Within SevenNet-l3i5 (machine-learned potential), NbVN2 in Imm2 (uniaxial ε_[001] = +2.4%, ε_⊥ = 0) is found to have an energy relative to the unstrained cell of 6.531 meV/atom and a uniaxial stress, positive in tension of 8.529 GPa.
Within rev-vdW-DF2, Li2TiN2 in P-3m1 (-1.2% uniaxial strain along [1-100]) is found to have an energy relative to the unstrained cell of 1.530 meV/atom and a uniaxial stress, positive in tension of -4.179 GPa.
Within PET-OMAD-S (machine-learned potential), MgCdGe2P3As in P1 (uniaxial ε_[010] = +4.5%, ε_⊥ = 0) is found to have an energy relative to the unstrained cell of 13.70 meV/atom and a uniaxial stress, positive in tension of 4.187 GPa.
Within MACE-MPA-0 (machine-learned potential), LaY2LuO6 in P3m1 (-1.5% biaxial strain parallel to (0001), zero out-of-plane strain) is found to have an energy relative to the unstrained cell of 7.375 meV/atom and a mean in-plane stress, positive in tension of -5.772 GPa.
Within GGA-PBEsol, SrPdO3 in C2/m (biaxially strained by +1% in the (010) plane) is found to have an energy relative to the unstrained cell of 1.815 meV/atom and a mean in-plane stress, positive in tension of 2.153 GPa.
Within GGA-PBEsol, In4Al2PSb5 in P3m1 (-1.5% biaxial strain in the (0001) plane) is found to have an energy relative to the unstrained cell of 4.497 meV/atom and a mean in-plane stress, positive in tension of -1.575 GPa.
Within r2SCAN+D3(BJ), AlInSi2S6 in Cm (uniaxial ε_[100] = +2.4%, ε_⊥ = 0) is found to have an energy relative to the unstrained cell of 2.124 meV/atom and a uniaxial stress, positive in tension of 1.261 GPa.
wurtzite zinc telluride (+3% strain applied along the [0001] axis) was studied in MACE-MPA-0 (machine-learned potential), where its energy relative to the unstrained cell equals 6.085 meV/atom and its uniaxial stress, positive in tension equals 2.148 GPa.
chalcopyrite MgSiP2 in I-42d (-1.5% uniaxial strain along [001]) was studied in GGA-PBEsol, where its energy relative to the unstrained cell equals 0.430 meV/atom and its uniaxial stress, positive in tension equals -0.426 GPa.
Within GFN1-xTB (tight binding), SiGe in P3m1 (biaxially strained by +1.5% in the (0001) plane) is found to have an energy relative to the unstrained cell of 5.023 meV/atom and a mean in-plane stress, positive in tension of 2.255 GPa.
Ca4AsP11 in P1 (biaxially strained by +2% in the (100) plane) was studied in r²SCAN, where its energy relative to the unstrained cell equals 4.029 meV/atom and its mean in-plane stress, positive in tension equals 1.365 GPa.
Ca2SF2 in P-3m1 (+3% shear deformation between [0001] and [1-100]) was studied in DFT-LDA, where its energy relative to the unstrained cell equals 2.494 meV/atom and its shear stress equals 1.646 GPa.
Within DFT-LDA, zinc-blende MgSe in F-43m (-1.2% biaxial strain in the (001) plane) is found to have an energy relative to the unstrained cell of 1.021 meV/atom and a mean in-plane stress, positive in tension of -0.535 GPa.
sinoite (disilicon dinitride oxide) (biaxially strained by +1.5% in the (001) plane) was studied in GGA-PBEsol, where its energy relative to the unstrained cell equals 5.555 meV/atom and its mean in-plane stress, positive in tension equals 5.236 GPa.
Mg2ZnO3 in I4/mmm (uniaxial ε_[001] = +1.6%, ε_⊥ = 0) was studied in GGA-PBEsol, where its energy relative to the unstrained cell equals 1.625 meV/atom and its uniaxial stress, positive in tension equals 4.108 GPa.
Within r²SCAN, NaLi2AgI4 in I-42m (-3% uniaxial strain along [110]) is found to have an energy relative to the unstrained cell of 1.152 meV/atom and a uniaxial stress, positive in tension of -0.348 GPa.
MgGa2SiN4 in I-42m (+3% biaxial strain parallel to (001), zero out-of-plane strain) was studied in PET-MAD-S 1.6 (machine-learned potential), where its energy relative to the unstrained cell equals 24.38 meV/atom and its mean in-plane stress, positive in tension equals 11.18 GPa.
Within r²SCAN, K2Ca2BiAs in P4mm (+1.5% biaxial strain parallel to (001), zero out-of-plane strain) is found to have an energy relative to the unstrained cell of 2.383 meV/atom and a mean in-plane stress, positive in tension of 0.663 GPa.
Zn3Se2Te in Imm2 (biaxially strained by -3% in the (001) plane) was studied in r²SCAN, where its energy relative to the unstrained cell equals 11.34 meV/atom and its mean in-plane stress, positive in tension equals -2.548 GPa.
SrAlF6 in Fm-3m (+3.6% biaxial strain parallel to (001), zero out-of-plane strain) was studied in PET-MAD-S 1.6 (machine-learned potential), where its energy relative to the unstrained cell equals 19.33 meV/atom and its mean in-plane stress, positive in tension equals 4.150 GPa.
Within EAM (force field), Zr2TiAu in P4/mmm (+1.6% biaxial strain parallel to (100), zero out-of-plane strain) is found to have an energy relative to the unstrained cell of 8.258 meV/atom and a mean in-plane stress, positive in tension of 3.824 GPa.
Zn2TeSe in Cm (biaxially strained by +1.6% in the (001) plane) was studied in GGA-PBEsol, where its energy relative to the unstrained cell equals 1.580 meV/atom and its mean in-plane stress, positive in tension equals 0.526 GPa.
InGa3N4 in P-4m2 (+2.25% uniaxial strain along [100], other dimensions held) was studied in GFN1-xTB (tight binding), where its energy relative to the unstrained cell equals 3.505 meV/atom and its uniaxial stress, positive in tension equals 3.507 GPa.
bismuth selenide bromide (BiSeBr) in P6_3mc (biaxially strained by +1.5% in the (0001) plane) was studied in r2SCAN+D3(BJ), where its energy relative to the unstrained cell equals 2.870 meV/atom and its mean in-plane stress, positive in tension equals 0.951 GPa.
Within GGA-PBEsol, RbCaH2F in P4/mmm (+0.8% strain applied along the [100] axis) is found to have an energy relative to the unstrained cell of 0.187 meV/atom and a uniaxial stress, positive in tension of 0.419 GPa.
Within revTPSS, Li2TaNbO6 in Amm2 (+1% biaxial strain parallel to (001), zero out-of-plane strain) is found to have an energy relative to the unstrained cell of 1.412 meV/atom and a mean in-plane stress, positive in tension of 1.907 GPa.
α-trisilicon tetranitride in P31c (+4.5% shear deformation between [0001] and [11-20]) was studied in GGA-PBEsol, where its energy relative to the unstrained cell equals 8.209 meV/atom and its shear stress equals 5.560 GPa.
indium(II) selenide (InSe) in C2/m (biaxially strained by +1.5% in the (100) plane) was studied in PET-MAD-S 1.6+D3(BJ) (machine-learned potential) (remark: doubtful: it relaxed to a cell whose proportions differ from the given one's by over 8%), where its energy relative to the unstrained cell equals 1.892 meV/atom and its mean in-plane stress, positive in tension equals 0.755 GPa.
Within GGA-PBEsol, antiperovskite Ca3SnO in Pm-3m (+2.25% biaxial strain parallel to (110), zero out-of-plane strain) is found to have an energy relative to the unstrained cell of 9.353 meV/atom and a mean in-plane stress, positive in tension of 3.092 GPa.
hafnium titanate (HfTiO4) in I4_1md (uniaxial ε_[001] = +3.6%, ε_⊥ = 0) was studied in PET-OMat-S+D3(BJ) (machine-learned potential), where its energy relative to the unstrained cell equals 20.74 meV/atom and its uniaxial stress, positive in tension equals 15.34 GPa.
BeHg3S2Se2 in Fmm2 (biaxially strained by +2% in the (001) plane) was studied in SevenNet-0+D3(BJ) (machine-learned potential), where its energy relative to the unstrained cell equals 2.711 meV/atom and its mean in-plane stress, positive in tension equals 0.880 GPa.
Ca2SSe in R-3m (biaxially strained by +0.75% in the (0001) plane) was studied in r²SCAN, where its energy relative to the unstrained cell equals 0.866 meV/atom and its mean in-plane stress, positive in tension equals 0.811 GPa.